First-principles data

a vacant Ga site with added H near the interface between amorphous HfO2 and the amorphous InGa3Zn2O8 beneath it (at a depth of 3.0 Å in amorphous InGa3Zn2O8 from interface 1) was studied in r²SCAN (remark: one site in one model; includes a wider rearrangement of the stack; the passivant doesn't stay bonded at the defect; its depth differs with its charge; not checked against measurements), where its ΔE of the passivation reaction with H2 molecules as reference, EF = midgap of a-InGa3Zn2O8 (ΔE < 0 exothermic) equals -1.88 eV. the aqueous [Co(H2O)6]³⁺ ion (octahedral, S = 0) was studied in ωB97M-V/SMD//B3LYP-D4 with no outer waters, where its energy of the highest occupied molecular orbital equals -13.419 eV, its ε_LUMO (orbital may be diffuse) equals -1.628 eV, its solvation free energy (continuum model) equals -2060.3 kJ/mol and its dipole moment in the center-of-mass frame equals 0.04 D. Within optB88-vdW//r²SCAN+rVV10, the reaction O-H* + MoCl5 → O-MoCl4* + HCl at a full inhibitor layer of hexafluoroacetylacetone (enol) (bound by Hhfac + OH* → C5HO2F6* + H2O; 2.7 per nm²) on amorphous Al2O3 film surface with an areal OH density of 7.2/nm² (A = 1.11 nm² per cell) (remark: not checked against measurements; one patch of a glass that a learned potential made; the slab has a lower form) is found to have an apparent barrier (transition state vs. separated reactants) of 1.82 eV, an Ea from the adsorbed state of 2.47 eV, a ΔETS, inhibited minus uninhibited surface, each at its best site of 3.05 eV, a reaction energy before product desorption, relative to the separated reactants of 1.37 eV and a reaction energy from the separated reactants to the separated products of 0.99 eV. Within PBEsol ΔSCF on r²SCAN+rVV10 geometries, a Si atom (in C3H9O3Si; bonded to 3 O, and to O of the surface) of the adsorbed product of the step O-H* + SiPh(OMe)3 → O-Si(OMe)3* + C6H6 on am-SiO2 with a surface OH concentration of 4.1 per nm² (at a coverage of 0.69/nm²) (remark: its lab check passed, but had no case like this; one small patch, and a learned potential made the glass; the surface is metastable, as it has a lower form; the product may have lower forms) is found to have a BE(Si 2p3/2) relative to E_vac of the surface prior to adsorption (single-line experimental calibration) of 108.05 eV and a silicon 2p3/2 core-electron binding energy shift (ΔCEBE) from the same level in the substrate of -0.54 eV. an extra Li atom in borosilicate glass with four B to 15 Si (q = 0 e, averaged over the simulation cells) was studied in r²SCAN (remark: the glass is a bond-switching model; charge or spin leaves the guest in some cells), where its QTAIM charge of Li at the transition state of migration equals 0.92 e, its total magnetic moment at the transition state of migration equals 1 Bohr magnetons, its dNN(Li) at the migration transition state equals 1.90 angstrom and its E_strain(TS) of the amorphous host, migration equals 3.14 eV. Within scalar-relativistic LDA, a single gas-phase pair of neutral K and As atoms (b = 0 trajectory on the lowest electronic state found, as a function of relative translational energy) (remark: not checked against measurements) is found to have a classical turning point at 1 eV of 2.053 angstrom, a classical turning point at 3 eV of 1.840 angstrom, a classical turning point at 10 eV of 1.563 angstrom, a classical turning point at 30 eV of 1.303 angstrom, a classical turning point at 100 eV of 1.021 angstrom and a classical turning point at 300 eV of 0.757 angstrom. Within HISS, a Si dangling bond (backed by three Si) with B in place of the Si near the interface of HfO2 on Si(001) (0.6 Å into the Si from interface 1, the upper (001) face of Si against HfO2) (remark: one site in one model; not checked against measurements) is found to have a passivation reaction energy (negative if exothermic) exchanging atoms with α-rhombohedral B and Si (Fermi level at mid-gap of Si) of 0.73 eV. interstitial H in amorphous In-Zn oxide (In:Zn = 1:2) (156-atom sample no. 3) was studied in r²SCAN (remark: a learned potential made the glass; not checked against measurements; the RPA puts such levels lower in energy), where its +1/-1 charge-state transition level measured downward from the CBM (each charge at its preferred site, non-hydride configurations excluded at -1) equals -1.23 eV. Within detailed balance with unit sticking on rev-vdW-DF2, cyclo-[CH(SiH3)CHCHCHCH] on Si-terminated NiSi2(111) (remark: this method missed its lab check on binding energies) is found to have a log10(kd/s⁻¹) for desorption at 200 °C of 4.9, a log10(kd/s⁻¹) for desorption at 300 °C of 7.2 and a log10(kd/s⁻¹) for desorption at 400 °C of 8.8. the gas-phase ion-pair formation e⁻ + CrMe → Cr⁺ + CH3⁻ + e⁻ was studied in r²SCAN-D4//ωB97X-D3(BJ) (remark: not checked against measurements), where its thermochemical onset at 0 K equals 9.32 eV. Within HSE06-D3(BJ) on r²SCAN+rVV10 geometries, an antiparallel bilayer of PtS2 midway between AbC AcB and AbC BaC stacking (at -4% biaxial strain, sites lettered from the bottom, anions in capitals) (remark: not checked against measurements; sensitive to the layer spacing, which this method didn't relax) is found to have a total energy minus that of the AbC AcB-stacked structure of 29.30 meV per unit cell. half-Heusler BiMgNi (at the r2SCAN equilibrium geometry) was studied in HSE06, where its ⟨vF⟩ equals 9.29 ×10⁵ m/s. Within r²SCAN+rVV10, the band of the C-H stretch of CH3 bonded to N (the highest in wavenumber of 3 such; one mode per cell) at the reacting site after the step N-H* + Hf(NEtMe)4 → N-Hf(NEtMe)3* + HNEtMe on AlN(10-10) passivated with one NH2 group on every outermost Al and one H atom on every outermost N (in-plane cell area of 0.9 nm²) (remark: the product may have lower forms) is found to have an average bond length for the stretching mode of 1.088 angstrom. Within r²SCAN, an In atom (bonded to 6 O; 3.94 Å from the defect) at interstitial H (charge -1; as H on metal; nearest metals In at 1.9 Å, In at 2.0 Å, Zn at 3.1 Å, Zn at 3.2 Å and In at 3.3 Å) in non-crystalline In–Ga–Zn oxide with [In]:[Ga]:[Zn] = 2:1:2 (remark: not checked against measurements; a learned potential made the glass; the structure isn't a minimum in HSE06; usually not the lowest form at this charge; without the cell's charged background, about 0.2 eV higher per unit of positive charge; with the core hole its sign may differ) is found to have an initial-state In 1s core-level shift (CLS) from the mean In binding energy in the defect-free film of 0.41 eV and a change in the atom's initial-state In 1s binding energy on introducing the defect of 0.06 eV. tetragonal Hf0.5Zr0.5O2 (P42/nmc) (polar-phase (111) in-plane lattice, ε∥ = 0%, this phase in its lowest-energy epitaxial orientation, single quasirandom Hf16Zr16O64 supercell) was studied in HSE06 on r²SCAN+rVV10 geometries (remark: not checked against measurements), where its energy of the highest filled state with respect to the polar Pca2_1 film's, with the anions as the alignment reference equals -0.18 eV and its CBM relative to the polar Pca21 film's CBM, anion-aligned equals 0.04 eV. dicobalt hexacarbonyl tert-butylacetylene adsorbed on hydroxylated anatase TiO2(001), with 4.7 terminal OH per nm² (adsorbed as the whole molecule, 0.78 per square nanometre) was studied in r²SCAN+rVV10 (remark: not checked against measurements; the real surface's reconstruction is left out), where its electronic adsorption energy ΔE_ads, exothermic negative equals -1.09 eV. Within r²SCAN + Boltzmann transport with a constant mean free path, rhombohedral Rh3Te8 (R-3) (at the r2SCAN equilibrium geometry) (remark: this method missed its lab check; without dispersion, so weakly bound layers or chains may lie too far apart; so anisotropic that a polycrystal's value can lie far from the mean) is found to have an apparent Hall density at T = 295 K based on the magnitude of the average RH of 0.358 ×10²² cm⁻³ and a carrier Hall mobility normalised to a mean free path of 1 nm at 295 K of 4.48 cm2/V·s. A gain peak (mostly the antisymmetric deformation of CH3 bonded to N; the higher in wavenumber of 2 such) in the infrared difference spectrum (after less before, reacting groups only, field normal to the surface, 20 cm-1 line width) of the step O-H* + SiMe2(NMe2)2 → O-SiMe2(NMe2)* + HNMe2 on hydroxylated monoclinic HfO2(-111) with terminal and bridging OH densities of 2.3 and 2.3 nm⁻² respectively (in-plane cell area of 1.3 nm²) was studied in r²SCAN+rVV10 (remark: such values missed their lab check in r2SCAN+rVV10; the product may have lower forms), where its vibrational frequency in the harmonic approximation equals 1503 cm⁻¹. Within harmonic transition-state theory on rev-vdW-DF2, Rh(C2H4)Cl2* → RhCl2* + C2H4* on Rh(111) (remark: this method missed its lab check on barriers) is found to have a log₁₀ of the forward rate constant kf (s⁻¹) at 200 °C of 8.7, a log₁₀ of the forward rate constant kf (s⁻¹) at 300 °C of 9.4, a log₁₀ of the forward rate constant kf (s⁻¹) at 400 °C of 9.8 and a log10 of the reverse rate coefficient in s⁻¹ per surface site at 300 °C, for unit coverages of the reacting species of 8.9. Within r²SCAN+rVV10//rev-vdW-DF2, the decomposition of surface-bound SiH2I2 to surface-bound SiHI2 and hydrogen adatom on Mo(111) (remark: the same calculation in rev-vdW-DF2 missed its lab check; the path may rise further; it probably has a faster way to split; only an estimate, as no saddle converged) is found to have a forward barrier Ea,fwd, referenced to the adsorbed reactant of 0.55 eV and an ETS relative to the gas-phase reactant of -0.82 eV. gaseous Ge(CH2SiMe3)Cl3⁻ (doublet, anion of: trichloro(trimethylsilylmethyl)germane) was studied in ωB97X-D3(BJ), where its minimum Hirshfeld atomic spin population ρs(Cl) equals 0.08 and its highest Hirshfeld atomic spin density on any Cl atom equals 0.19. Within r²SCAN+rVV10, C-doped antipolar orthorhombic Pbca ZrO2 with 6.25% of the cation sites occupied by C (unstressed, disorder represented by a single Zr30C2O64 quasirandom cell) (remark: not checked against measurements) is found to have a shortest edge length of the pseudo-cubic unit cell of 5.048 angstrom, an intermediate axis length of the pseudocubic unit cell of 5.091 angstrom and a longest cell edge in the pseudocubic setting of 5.248 angstrom. the reaction SiN(C(CH3)(NCH(CH3)2))(CH(CH3)2)* → iPr-amd* + Si* on Co(0001) (iPr-amd: N,N'-diisopropylacetamidinate) was studied in harmonic transition-state theory on r²SCAN+rVV10//rev-vdW-DF2 (remark: the same calculation in rev-vdW-DF2 missed its lab check on barriers; its magnetic state may differ from rev-vdW-DF2's; the barrier may be far too high, as the path may not begin at the reactant's lowest pose), where its log₁₀ of the forward rate constant kf (s⁻¹) at 200 °C equals 4.2, its log₁₀ of the forward rate constant kf (s⁻¹) at 300 °C equals 5.6, its log₁₀ of the forward rate constant kf (s⁻¹) at 400 °C equals 6.6 and its log10 of the reverse rate coefficient in s⁻¹ per surface site at 300 °C, for unit coverages of the reacting species equals 8.2. Within r²SCAN, layer-ordered wurtzite AlN with B on 25% of cation sites, filling one basal plane after the next adjacent one (unstrained single-domain Al36B12N48 supercell) (remark: the same calculation in r2SCAN+rVV10 missed its lab check) is found to have a d33 of 4.3 pm/V, a d31 of -1.9 pm/V, a d15 of -3.1 pm/V and a piezoelectric strain coefficient d33,f of a laterally clamped film, along c of 3.21 pm/V.